Relaxed structures from a DFT study of these cases:
- Ge on Ga's site with added H near the interface of amorphous HfO2 on amorphous InGaZnO4
- Ge on Ga's site near the interface of amorphous HfO2 on amorphous InGaZnO4

They can include metastable forms and reference structures, such as a clean host or a free molecule. Learned potentials proposed many of the starting structures, and made any amorphous part.

A periodic cell (Ga19GeHf40In20O160Zn20, net moment 1 μB), relaxed in HSE06:
260
Lattice="11 0 0 0 11 0 0 0 26.3517" pbc="T T T"
O 7.901 1.073 0.048
O 6.056 8.418 0.098
In 1.715 9.323 0.239
O 4.358 5.731 0.414
O 5.181 0.098 0.469
O 3.431 8.286 0.649
Ga 0.858 4.33 0.71
In 9.575 2.125 0.907
O 10.383 5.602 0.857
Zn 5.222 2.035 1.007
O 0.195 7.967 1.116
O 7.661 9.794 1.503
Zn 6.962 7.481 1.581
O 7.182 5.417 1.669
In 4.839 9.569 1.803
O 0.736 10.293 1.846
In 1.878 1.036 1.911
In 9.696 9.531 1.865
O 0.741 2.83 1.972
O 1.835 5.363 1.972
Zn 7.269 0.604 2.057
O 3.635 2.153 2.204
Ga 8.999 5.508 2.199
In 3.629 6.606 2.179
O 8.77 7.446 2.299
O 6.6 2.421 2.377
Ga 0.648 6.766 2.461
O 9.232 3.668 2.618
O 9.251 0.874 2.657
O 5.34 7.751 2.767
O 3.199 10.439 2.81
Zn 2.957 3.785 2.906
Zn 6.196 4.224 2.917
O 1.984 7.825 3.104
O 5.848 10.841 3.385
O 4.5 4.912 3.457
O 10.454 5.927 3.617
Ga 1.63 9.614 3.564
Zn 4.229 0.923 3.703
Zn 8.15 2.46 3.838
In 0.097 3.847 3.781
O 10.285 9.284 3.921
O 1.209 0.598 4.087
O 7.635 5.986 4.527
In 9.091 7.592 4.509
In 10.181 0.362 4.585
O 1.984 4.011 4.583
In 5.767 7.178 4.733
Ga 6.827 10.372 4.84
O 6.776 3.279 5.038
O 3.659 6.836 4.967
O 7.261 8.64 4.98
O 8.161 0.666 5.222
O 10.195 2.64 5.182
O 3.73 1.678 5.398
O 2.041 9.429 5.425
In 3.624 4.835 5.554
Ga 7.244 4.824 5.898
Zn 5.42 2.172 6.045
In 1.998 0.618 6.079
Ga 2.98 8.025 6.138
O 5.97 0.082 6.33
O 5.621 5.622 6.321
O 9.897 7.501 6.46
O 10.943 10.744 6.497
O 4.725 8.482 6.734
Zn 0.357 8.797 6.749
Ga 10.618 3.056 6.928
Ga 7.729 0.988 7.062
O 0.055 4.766 7.43
O 8.303 4.91 7.412
O 1.803 7.456 7.414
Ga 4.853 10.155 7.457
O 0.977 1.923 7.596
O 3.272 4.519 7.588
Ga 9.746 6.093 7.585
O 6.45 2.239 7.702
Zn 5.526 6.975 7.733
O 3.111 10.712 7.708
O 9.171 2.184 7.762
Zn 1.722 5.625 8.081
O 8.428 10.61 8.067
In 10.366 0.4 8.43
O 7.143 7.313 8.729
In 7.77 3.461 8.921
O 0.561 9.542 8.858
Zn 1.998 2.294 9.147
O 5.685 10.396 9.066
Ga 2.329 10.023 9.246
Ga 4.175 4.548 9.266
O 4.464 6.488 9.284
O 10.222 6.659 9.343
In 7.551 9.217 9.268
Zn 5.477 1.411 9.386
O 3.912 2.674 9.566
O 6.053 4.503 9.979
O 2.39 5.386 10.13
Ga 10.869 8.317 10.069
O 3.616 8.972 10.096
O 2.122 0.475 10.295
O 7.099 1.979 10.309
O 10.043 0.933 10.396
In 6.306 6.581 10.548
Ga 3.131 7.118 10.571
O 9.238 9.007 10.622
O 8.912 3.977 10.659
Ga 9.58 5.692 10.799
O 1.333 2.764 10.941
O 1.392 7.904 11.063
O 6.356 8.839 11.078
Ge 4.878 9.84 11.084
O 4.971 0.581 11.25
In 8.268 0.659 11.356
Zn 0.592 0.604 11.533
In 3.339 1.855 11.548
Ga 1.685 4.41 11.643
O 8.144 6.479 11.622
Zn 6.814 3.397 11.701
O 10.967 5.199 11.904
O 4.541 6.751 11.903
O 3.483 3.911 12.153
In 9.853 3.224 12.474
O 0.252 9.932 12.549
In 8.65 8.473 12.605
O 4.285 9.454 12.729
O 7.943 2.162 12.897
Ga 4.457 5.214 12.892
Ga 1.052 8.322 12.956
O 8.039 10.506 13.025
O 6.186 4.544 13.149
O 10.817 1.571 13.192
O 2.694 1.025 13.326
O 2.009 6.695 13.441
O 10.404 7.48 13.377
Zn 5.536 8.229 13.474
O 1.183 3.924 13.585
Zn 7.757 5.81 13.717
O 7.253 7.655 13.841
O 9.391 4.606 13.991
Zn 10.333 10.749 13.973
Hf 0.226 5.714 14.131
Zn 3.279 10.324 14.15
Hf 1.467 2.132 14.461
Hf 7.452 0.967 14.632
O 4.259 5.519 14.718
O 1.877 8.873 14.702
O 5.684 2.263 15.081
Hf 2.988 7.137 15.257
O 4.706 8.232 15.272
Hf 5.671 4.239 15.405
O 9.008 10.9 15.382
O 0.707 0.322 15.506
O 8.474 2.364 15.715
O 7.345 5.202 15.665
O 6.113 10.834 15.719
O 2.91 2.629 15.841
O 1.646 5.668 15.817
O 0.147 2.795 15.93
O 10.203 6.016 15.908
O 3.385 10.733 16.054
Hf 9.181 4.28 16.195
Hf 4.546 1.268 16.528
Hf 10.04 1.173 16.576
Hf 1.321 9.737 16.718
Hf 5.835 9.04 16.758
O 7.511 8.059 16.93
O 2.403 7.867 17.113
O 10.812 8.263 17.12
O 5.396 4.284 17.336
Hf 0.597 6.41 17.439
Hf 1.775 3.354 17.473
O 10.882 4.336 17.646
O 10.506 10.607 17.8
O 5.086 7.407 17.878
O 5.865 1.473 18.041
O 8.305 4.624 17.954
Hf 9.047 8.758 18.129
Hf 6.748 6.113 18.157
O 9.345 1.971 18.294
O 3.484 2.284 18.255
O 2.269 10.265 18.342
O 2.102 5.154 18.539
O 5.119 9.918 18.505
O 1.046 1.976 18.638
O 7.977 10.407 18.55
Hf 3.553 8.505 19.01
Hf 5.228 3.214 19.156
O 8.13 7.193 19.196
Hf 9.833 3.761 19.298
O 10.59 6.143 19.309
Hf 9.686 0.399 19.639
Hf 6.324 0.251 19.743
Hf 2.569 0.845 19.678
O 5.84 5.298 19.694
O 1.673 7.776 19.674
O 9.992 8.998 19.95
O 6.847 2.51 20.174
O 4.568 1.274 20.363
Hf 1.378 5.774 20.363
O 8.637 4.763 20.522
O 0.543 0.172 20.601
O 4.268 7.595 20.645
O 3.011 9.925 20.601
O 9.724 2.183 20.741
O 0.423 4.037 20.707
O 4.18 3.829 20.789
O 8.115 0.168 20.912
Hf 9.257 6.666 20.908
Hf 0.803 9.128 21.026
O 2.282 2.004 21.372
O 5.997 9.92 21.43
Hf 4.668 5.723 21.591
Hf 7.527 3.559 21.745
O 0.161 7.03 21.73
Hf 0.392 2.236 21.866
O 7.93 7.824 21.858
O 2.544 5.933 21.97
Hf 4.193 9.229 22.246
Hf 4.131 2.333 22.319
O 6.507 5.219 22.278
Hf 7.911 9.774 22.381
O 2.085 8.688 22.585
O 10.081 9.558 22.557
O 4.046 0.229 22.835
O 8.944 5.618 22.838
O 6.165 2.435 22.883
O 5.088 7.39 23.076
O 8.726 2.884 23.228
O 4.144 4.287 23.204
O 0.608 0.817 23.441
Hf 1.534 6.967 23.437
O 0.407 3.391 23.514
Hf 7.248 6.73 23.556
O 8.515 0.114 24.002
O 7.248 8.772 24.098
O 3.255 2.112 24.289
Hf 9.689 4.418 24.329
Hf 10.403 10.414 24.364
O 3.974 9.272 24.487
O 6.123 0.321 24.578
Hf 7.332 1.989 24.562
O 0.094 6.024 24.57
O 2.955 6.349 24.68
Hf 4.126 0.242 24.867
O 5.891 5.86 24.881
O 0.623 8.631 24.882
Hf 1.198 2.06 24.992
Hf 3.981 4.363 25.168
O 8.501 6.369 25.228
Hf 4.58 7.43 25.307
O 8.208 3.631 25.544
O 5.537 3.093 25.749
Hf 10.161 7.276 25.844
Hf 7.283 10.028 25.777
O 10.803 0.794 25.907
O 10.72 3.327 25.918
O 9.307 9.245 25.872
O 2.238 3.696 25.988
O 2.379 0.377 26.109
Zn 6.813 4.798 26.235

A periodic cell (Ga19GeHHf40In20O160Zn20, charge +2), relaxed in r2SCAN:
261
Lattice="11 0 0 0 11 0 0 0 26.3517" pbc="T T T"
O 7.878 1.052 0.067
O 6.046 8.411 0.124
In 1.719 9.327 0.231
O 4.384 5.707 0.442
O 5.177 0.103 0.48
Ga 0.881 4.344 0.712
O 3.431 8.277 0.672
In 9.546 2.164 0.878
O 10.395 5.613 0.882
Zn 5.226 2.039 0.997
O 0.201 7.974 1.134
O 7.634 9.786 1.545
Zn 6.956 7.505 1.609
O 7.176 5.441 1.678
In 4.838 9.576 1.826
In 1.893 1.052 1.896
In 9.694 9.551 1.861
O 0.745 10.302 1.864
O 0.749 2.842 1.976
O 1.835 5.358 2.019
Zn 7.259 0.614 2.06
O 3.656 2.177 2.217
Ga 8.999 5.524 2.198
In 3.626 6.61 2.178
O 8.761 7.453 2.334
O 6.591 2.439 2.389
Ga 0.646 6.782 2.488
O 9.223 3.687 2.615
O 9.236 0.903 2.661
O 5.329 7.75 2.814
Zn 2.954 3.797 2.923
Zn 6.162 4.243 2.861
O 3.207 10.462 2.854
O 1.995 7.823 3.155
O 5.849 10.871 3.404
O 4.511 4.908 3.519
Ga 1.623 9.622 3.566
Zn 4.245 0.967 3.716
O 10.446 5.943 3.652
Zn 8.137 2.493 3.814
In 0.098 3.863 3.757
O 10.296 9.3 3.941
O 1.219 0.63 4.094
In 9.078 7.605 4.523
In 10.182 0.396 4.565
O 1.977 3.967 4.624
O 7.595 5.999 4.609
In 5.738 7.147 4.775
Ga 6.83 10.368 4.844
O 7.241 8.634 5.036
O 6.823 3.259 5.089
O 3.638 6.769 5.069
O 8.176 0.647 5.247
O 10.187 2.672 5.176
O 3.755 1.754 5.425
O 2.021 9.43 5.447
In 3.621 4.743 5.606
Zn 5.478 2.159 6.046
Ga 7.235 4.81 5.963
In 2.006 0.65 6.063
Ga 2.961 8.025 6.16
O 5.964 0.107 6.329
O 5.579 5.529 6.46
O 9.922 7.537 6.475
O 10.944 10.784 6.499
Zn 0.349 8.849 6.724
O 4.714 8.497 6.751
Ga 10.672 3.109 6.89
Ga 7.764 0.995 7.063
Ga 4.812 10.2 7.431
O 0.094 4.803 7.48
O 8.327 4.967 7.461
O 1.833 7.537 7.525
O 1.036 1.977 7.563
Ga 9.785 6.135 7.604
O 9.245 2.205 7.739
O 6.515 2.264 7.715
O 3.172 4.361 7.686
O 3.061 10.732 7.725
Zn 5.486 7.01 7.77
Zn 1.735 5.708 8.178
O 8.438 10.675 8.165
In 10.426 0.469 8.419
Zn 2.223 2.742 8.825
O 7.035 7.412 8.85
In 7.899 3.427 8.925
O 0.536 9.607 8.896
O 5.612 10.464 9.042
Ga 4.409 4.453 9.177
Ga 2.34 9.873 9.208
O 4.495 6.323 9.302
In 7.428 9.332 9.327
Zn 5.635 1.384 9.432
O 10.194 6.757 9.367
O 4.084 2.629 9.508
O 3.722 8.798 9.941
O 6.199 4.423 9.955
O 2.24 5.475 10.126
Ga 10.809 8.42 10.131
O 7.299 1.878 10.303
O 10.302 0.95 10.413
In 6.349 6.471 10.596
Ga 3.126 7.076 10.569
O 1.55 2.69 10.721
O 8.972 3.99 10.662
O 9.149 9.135 10.679
O 2.623 10.987 10.667
Ga 9.624 5.711 10.8
O 1.387 7.991 11.054
Ge 4.426 10.044 11.133
O 6.181 9.174 11.228
In 8.549 0.609 11.382
O 5.096 0.669 11.41
In 3.44 1.929 11.518
Zn 0.848 0.573 11.565
Ga 1.684 4.362 11.567
O 8.193 6.521 11.623
Zn 6.88 3.283 11.702
O 10.993 5.17 11.895
O 4.603 6.776 11.893
H 6.671 9.729 11.918
O 3.524 3.992 12.024
In 9.876 3.239 12.508
O 0.202 9.91 12.517
In 8.72 8.464 12.724
O 3.995 9.397 12.727
O 8.027 2.115 12.892
Ga 4.488 5.22 12.889
O 7.784 10.432 12.898
Ga 1.103 8.333 12.956
O 10.882 1.56 13.113
O 6.219 4.519 13.062
O 2.671 1.065 13.286
O 2.046 6.701 13.431
O 10.448 7.458 13.374
Zn 5.398 8.204 13.402
O 1.237 3.904 13.518
Zn 7.736 5.806 13.718
O 7.152 7.647 13.762
O 9.399 4.63 13.984
Zn 10.472 10.774 14.003
Hf 0.271 5.694 14.137
Zn 3.211 10.369 14.205
Hf 1.488 2.153 14.482
Hf 7.403 0.964 14.601
O 4.289 5.528 14.699
O 1.83 8.875 14.723
O 5.657 2.258 15.036
O 4.686 8.264 15.237
O 9.017 10.911 15.248
Hf 2.991 7.146 15.272
Hf 5.673 4.229 15.415
O 0.718 0.346 15.507
O 7.348 5.199 15.63
O 8.405 2.354 15.714
O 6.106 10.831 15.715
O 2.912 2.661 15.842
O 1.665 5.642 15.812
O 0.062 2.816 15.857
O 10.22 6.011 15.896
O 3.364 10.755 16.076
Hf 9.194 4.27 16.19
Hf 9.994 1.181 16.545
Hf 4.554 1.275 16.535
Hf 1.281 9.734 16.748
Hf 5.83 9.03 16.751
O 7.512 8.053 16.905
O 2.385 7.864 17.116
O 10.794 8.251 17.131
O 5.389 4.259 17.328
Hf 1.794 3.369 17.499
Hf 0.598 6.407 17.451
O 10.895 4.327 17.636
O 5.068 7.39 17.844
O 10.486 10.613 17.764
O 8.305 4.638 17.937
O 5.871 1.466 18.034
Hf 9.031 8.749 18.14
Hf 6.746 6.113 18.158
O 9.342 1.988 18.271
O 3.486 2.28 18.261
O 2.246 10.258 18.354
O 2.119 5.155 18.55
O 5.117 9.906 18.502
O 7.972 10.414 18.531
O 1.039 1.975 18.627
Hf 3.548 8.496 19.014
Hf 5.23 3.207 19.168
O 8.107 7.195 19.202
Hf 9.834 3.78 19.3
O 10.583 6.129 19.304
Hf 9.68 0.415 19.626
Hf 6.323 0.241 19.748
Hf 2.568 0.841 19.686
O 5.838 5.291 19.689
O 1.664 7.774 19.675
O 9.989 8.978 19.949
O 6.855 2.498 20.167
O 4.57 1.27 20.364
Hf 1.385 5.775 20.381
O 8.627 4.774 20.521
O 0.527 0.174 20.596
O 4.274 7.587 20.639
O 3.014 9.925 20.604
O 9.703 2.198 20.739
O 0.428 4.034 20.705
O 4.17 3.826 20.79
O 8.123 0.158 20.906
Hf 9.257 6.675 20.919
Hf 0.793 9.129 21.037
O 2.275 1.998 21.375
O 5.992 9.921 21.435
Hf 4.675 5.717 21.592
Hf 7.539 3.541 21.743
O 0.162 7.024 21.739
Hf 0.384 2.235 21.867
O 7.917 7.827 21.859
O 2.552 5.933 21.986
Hf 4.129 2.332 22.324
O 6.516 5.205 22.278
Hf 4.187 9.228 22.254
Hf 7.905 9.777 22.392
O 2.085 8.688 22.592
O 10.081 9.553 22.56
O 4.036 0.224 22.838
O 8.959 5.631 22.849
O 6.164 2.42 22.878
O 5.088 7.386 23.084
O 4.154 4.288 23.209
O 8.722 2.888 23.252
O 0.613 0.814 23.444
O 0.414 3.399 23.51
Hf 1.539 6.965 23.453
Hf 7.252 6.723 23.559
O 8.516 0.116 24.01
O 7.252 8.76 24.117
O 3.264 2.119 24.296
Hf 9.697 4.417 24.339
Hf 10.401 10.42 24.367
O 3.963 9.266 24.508
O 6.122 0.302 24.576
Hf 7.317 1.985 24.576
O 0.099 6.021 24.59
O 2.956 6.342 24.707
Hf 4.125 0.241 24.871
O 5.894 5.844 24.885
O 0.615 8.629 24.882
Hf 1.204 2.068 24.993
Hf 4.005 4.348 25.175
O 8.496 6.347 25.255
Hf 4.584 7.424 25.31
O 8.245 3.599 25.609
O 5.572 3.07 25.733
Hf 7.273 10.019 25.794
O 10.796 0.809 25.915
O 10.751 3.351 25.916
Hf 10.161 7.275 25.857
O 9.302 9.252 25.906
O 2.267 3.689 26.014
O 2.381 0.387 26.12
Zn 6.856 4.822 26.229

A periodic cell (Ga19GeHHf40In20O160Zn20), relaxed in r2SCAN:
261
Lattice="11 0 0 0 11 0 0 0 26.3517" pbc="T T T"
O 7.886 1.046 0.049
O 6.06 8.4 0.111
In 1.735 9.316 0.228
O 4.386 5.709 0.437
O 5.192 0.088 0.457
Ga 0.885 4.339 0.721
O 3.443 8.261 0.67
In 9.544 2.165 0.882
O 10.397 5.606 0.887
Zn 5.241 2.029 0.992
O 0.217 7.968 1.119
O 7.647 9.778 1.528
Zn 6.986 7.5 1.601
O 7.194 5.428 1.693
In 4.849 9.559 1.806
O 0.752 10.299 1.844
In 1.892 1.044 1.894
In 9.709 9.557 1.856
Zn 7.277 0.604 2.039
O 0.767 2.846 1.99
O 1.854 5.362 1.998
O 3.667 2.151 2.192
Ga 9.011 5.516 2.226
In 3.653 6.587 2.219
O 6.64 2.429 2.339
O 8.793 7.455 2.314
Ga 0.662 6.771 2.47
O 9.267 0.872 2.642
O 9.244 3.67 2.639
O 5.366 7.745 2.797
O 3.211 10.442 2.82
Zn 2.959 3.767 2.91
Zn 6.21 4.21 2.908
O 1.996 7.826 3.132
O 5.855 10.864 3.358
O 4.522 4.858 3.471
O 10.471 5.934 3.644
Ga 1.628 9.617 3.569
Zn 4.235 0.929 3.703
Zn 8.166 2.446 3.822
In 0.112 3.849 3.8
O 10.339 9.294 3.923
O 1.242 0.62 4.089
In 9.131 7.602 4.524
In 10.21 0.381 4.583
O 2.002 3.987 4.601
O 7.668 5.991 4.568
In 5.792 7.171 4.77
Ga 6.861 10.38 4.79
O 3.671 6.765 4.941
O 6.803 3.279 5.007
O 7.298 8.654 4.975
O 8.188 0.675 5.209
O 10.217 2.634 5.21
O 3.744 1.747 5.379
O 2.086 9.428 5.426
In 3.663 4.758 5.582
Ga 7.277 4.8 5.92
Zn 5.47 2.157 5.988
In 2.028 0.631 6.083
Ga 2.986 7.972 6.089
O 5.955 0.109 6.235
O 5.634 5.57 6.34
O 9.925 7.51 6.48
O 10.986 10.73 6.482
O 4.759 8.428 6.671
Zn 0.402 8.785 6.774
Ga 10.637 3.056 6.962
Ga 7.762 0.964 7.062
O 0.08 4.77 7.436
O 8.338 4.868 7.429
O 1.833 7.409 7.388
Ga 4.867 10.127 7.355
O 1.017 1.921 7.615
O 3.289 4.42 7.624
Ga 9.756 6.092 7.598
O 6.487 2.252 7.658
Zn 5.539 6.94 7.743
O 3.147 10.716 7.695
O 9.195 2.15 7.77
O 8.476 10.566 8.033
Zn 1.757 5.589 8.102
In 10.413 0.376 8.413
O 7.186 7.249 8.691
O 0.619 9.537 8.842
O 5.783 10.438 8.884
In 7.788 3.416 8.989
Zn 5.508 1.355 9.245
Zn 2.04 2.228 9.188
In 7.524 9.187 9.234
Ga 4.215 4.481 9.296
O 4.512 6.393 9.28
O 10.255 6.706 9.328
Ga 2.403 9.992 9.258
O 3.992 2.575 9.612
O 3.663 8.869 10.004
O 6.079 4.406 10.064
O 2.379 5.385 10.104
Ga 10.878 8.364 10.085
O 2.236 0.45 10.326
O 7.099 1.813 10.272
O 10.187 0.929 10.374
O 9.113 3.948 10.513
In 6.324 6.543 10.563
Ga 3.145 7.107 10.558
O 9.227 9.062 10.592
Ga 9.627 5.692 10.754
O 1.397 2.746 10.956
O 6.335 8.745 11.019
O 1.385 7.92 11.078
Ge 4.869 9.909 11.095
In 8.434 0.649 11.339
Zn 0.713 0.619 11.593
In 3.429 1.872 11.642
Ga 1.679 4.418 11.644
O 8.185 6.443 11.601
Zn 6.536 3.148 11.824
O 10.986 5.232 11.911
O 4.532 6.745 11.906
H 5.618 0.864 11.987
O 3.457 3.972 12.153
O 5.361 1.641 12.519
In 9.849 3.268 12.455
O 0.192 9.932 12.53
In 8.59 8.464 12.567
O 4.204 9.407 12.744
O 8.026 2.189 12.845
Ga 4.448 5.236 12.931
O 7.935 10.502 12.947
Ga 1.024 8.333 12.964
O 10.758 1.561 13.165
O 6.173 4.552 13.202
O 2.526 0.955 13.279
O 10.366 7.488 13.376
Zn 5.486 8.208 13.447
O 1.987 6.7 13.452
O 1.132 3.909 13.601
Zn 7.745 5.792 13.701
O 7.199 7.626 13.813
Zn 10.244 10.744 13.941
O 9.364 4.631 13.998
Hf 0.204 5.73 14.144
Zn 3.252 10.319 14.153
Hf 1.382 2.109 14.471
Hf 7.322 1.036 14.552
O 1.821 8.878 14.716
O 4.224 5.538 14.754
O 5.633 2.322 15.18
Hf 2.961 7.156 15.268
O 4.684 8.244 15.281
O 8.879 10.932 15.304
Hf 5.666 4.29 15.438
O 0.599 0.315 15.494
O 8.358 2.396 15.69
O 7.334 5.266 15.718
O 6.035 10.858 15.694
O 2.828 2.601 15.846
O 1.626 5.671 15.832
O 0.028 2.787 15.919
O 10.179 6.031 15.925
O 3.299 10.747 16.046
Hf 9.163 4.282 16.202
Hf 9.912 1.164 16.534
Hf 4.499 1.268 16.545
Hf 5.817 9.062 16.746
Hf 1.28 9.764 16.711
O 7.497 8.082 16.914
O 2.38 7.884 17.127
O 10.787 8.277 17.128
O 5.369 4.344 17.374
Hf 0.581 6.429 17.449
Hf 1.744 3.362 17.484
O 10.874 4.348 17.645
O 10.446 10.627 17.788
O 5.072 7.43 17.889
O 5.842 1.494 18.046
O 8.295 4.623 17.977
Hf 6.73 6.124 18.141
Hf 9.021 8.77 18.13
O 9.31 1.999 18.282
O 3.459 2.298 18.265
O 2.22 10.292 18.349
O 5.077 9.954 18.49
O 7.943 10.426 18.546
O 2.102 5.154 18.55
O 1.014 2.014 18.692
Hf 3.531 8.52 19.002
Hf 5.21 3.237 19.157
O 8.117 7.198 19.188
Hf 9.82 3.789 19.299
O 10.581 6.137 19.317
Hf 9.664 0.435 19.627
Hf 6.303 0.271 19.739
Hf 2.548 0.86 19.688
O 5.839 5.323 19.714
O 1.655 7.784 19.679
O 9.974 8.97 19.959
O 6.833 2.516 20.167
O 4.548 1.284 20.375
Hf 1.382 5.775 20.372
O 8.632 4.787 20.545
O 0.505 0.184 20.609
O 4.259 7.613 20.644
O 2.99 9.938 20.606
O 0.415 4.05 20.731
O 9.681 2.215 20.752
O 4.155 3.843 20.789
O 8.106 0.179 20.913
Hf 9.255 6.695 20.907
Hf 0.785 9.136 21.033
O 2.264 2.008 21.392
O 5.981 9.929 21.431
Hf 4.679 5.736 21.583
Hf 7.534 3.546 21.737
O 0.158 7.034 21.745
Hf 0.37 2.248 21.867
O 7.901 7.831 21.852
O 2.553 5.944 21.98
Hf 4.179 9.228 22.244
Hf 4.122 2.341 22.318
O 6.514 5.206 22.288
Hf 7.896 9.784 22.381
O 2.079 8.696 22.594
O 10.073 9.553 22.561
O 4.027 0.225 22.834
O 6.159 2.422 22.876
O 8.961 5.651 22.866
O 5.088 7.388 23.082
O 4.152 4.293 23.209
O 8.713 2.9 23.256
O 0.606 0.818 23.444
Hf 1.534 6.969 23.446
O 0.404 3.4 23.519
Hf 7.253 6.725 23.56
O 8.517 0.119 24.001
O 7.256 8.764 24.11
O 3.263 2.121 24.294
Hf 9.692 4.423 24.346
Hf 10.399 10.419 24.363
O 3.962 9.264 24.508
O 6.124 0.303 24.556
Hf 7.311 1.992 24.572
O 0.099 6.023 24.594
O 2.953 6.341 24.7
Hf 4.126 0.24 24.861
O 5.897 5.841 24.885
O 0.617 8.629 24.878
Hf 1.202 2.066 24.994
Hf 4.005 4.347 25.175
O 8.491 6.348 25.269
Hf 4.581 7.416 25.315
O 8.243 3.601 25.616
O 5.574 3.064 25.723
Hf 7.273 10.019 25.781
O 10.795 0.81 25.914
O 10.751 3.349 25.924
Hf 10.161 7.275 25.862
O 9.305 9.25 25.895
O 2.266 3.687 26.009
O 2.383 0.383 26.106
Zn 6.856 4.828 26.244
